First-principles data

With SOGGA, we obtain for tetragonal LaZnSi (space group I-4m2, tetragonal) a near-Fermi-level density of states (DOS, window half-width ≈ 0.4 eV) of 0.556 states/eV per atom.
Calculations on monoclinic CuNiV2O7 (space group Cc, monoclinic) with HSE06 yield an average volume per atom of 13.4 Å³ per atom.
With rev-vdW-DF2, we obtain for rhombohedral Ca4Pt4SiGe3 (space group R3, rhombohedral) (remark: doubtful: it includes the strain energy of another functional's geometry) a heat of formation of -0.88 eV/atom.
Calculations on the (10-10) face of trigonal PdNiIn3 (space group P-3m1, trigonal) (t_film = 3.8 Å) with HSEsol yield a work function of 4.22 eV.
Calculations on S at the F position in monoclinic SrPO3F (space group P2_1/c, monoclinic) (1 in every 4 substituted) with LDA (remark: doubtful: it includes the strain energy of another functional's geometry) yield an energy of substitution of 5.66 eV.
With PBEsol, we obtain for a neutral Al-on-Sc antisite (site 2 of 4) in monoclinic YSc4AlN6 (space group Pm, monoclinic) (supercell size: 24 atoms) a computed widest band gap in the vicinity of the Fermi level of 0.291 eV and a computed electronic gap between occupied and empty levels of 0.291 eV.
With HSE06, we obtain for hexagonal Sc2FeCo3 (space group P6_3/mmc, hexagonal) a computed energy gap of 0.00 eV.
Calculations on Al5InN5As (space group Cm) with r2SCAN yield a CBM effective mass of 0.25 m₀.
With PBEsol+DMFT, we obtain for orthorhombic Mn2CoNi3Au2N (space group Fmm2, orthorhombic) a largest lasting magnetic moment of any d shell in the paramagnetic regime of 3.485 μB and a maximum short-time (τ = 0) d-shell moment of 3.662 μB.
With PET-OMAD-S (machine-learned potential), we obtain for tetragonal BaIr2Sn2 (space group I4/mmm, tetragonal) an average volume per atom of 23.2 Å³ per atom.
With PET-OMAD-S (machine-learned potential), we obtain for orthorhombic HfTiZnN (space group Cmcm, orthorhombic) a VRH shear modulus G of 93.58 GPa, a VRH Young's modulus of 231.8 GPa, a VRH Poisson's ratio of 0.238, a speed of sound (longitudinal, polycrystalline) of 5.358 km/s, a speed of sound (shear waves, polycrystal) of 3.140 km/s and a θ_D from elastic constants of 436.7 K.
Calculations on the (100) face of monoclinic La3IrPt (space group C2/m, monoclinic) (t_film = 14.2 Å) with PBEsol yield a work function of 2.73 eV.
With HSE06, we obtain for CaMgLa4Zn6 (space group I4/mmm) a computed energy gap of 0.00 eV.
Calculations on Li at the Hf position in tetragonal Co2HfSi2 (space group I4/mmm, tetragonal) (1 in every 5 substituted) with r²SCAN+SOC yield an energy of substitution of 2.09 eV.
Calculations on Tl substituting for In (site 2 of 3) in Pt3In2 (space group P63/mmc) (1 in 16) with r²SCAN+SOC (remark: doubtful: it includes the strain energy of another functional's geometry) yield an energy of substitution of 1.09 eV.
Calculations on tetragonal W2IrRh (space group P4/mmm, tetragonal) with PBEsol yield an elastic constant C13 of 226.2 GPa, an elastic constant C33 of 576.2 GPa, an elastic constant C44 of 227.7 GPa, a VRH Poisson's ratio of 0.267, a speed of sound (longitudinal, polycrystalline) of 5.609 km/s and a speed of sound (shear waves, polycrystal) of 3.161 km/s.